We ran r2SCAN+rVV10//rev-vdW-DF2 on NH₃* + O* → NH₂* + OH* on Rh(211) (remark: the same calculation in rev-vdW-DF2 missed its lab check; a lower minimum lies just before the saddle; the slab's lower magnetic state isn't used) and found that its energy barrier measured from the isolated adsorbed reactants is 0.70 eV.
When the reaction Ru(CH2CHCH2)2(cod)* + O* → Ru(CH2CHCH2)(CH2CCH2)(cod)* + OH* on Ru(0001) (cod: 1,5-cyclooctadiene) is calculated with RPBE//rev-vdW-DF2, the energy barrier measured from the isolated adsorbed reactants is 1.40 eV.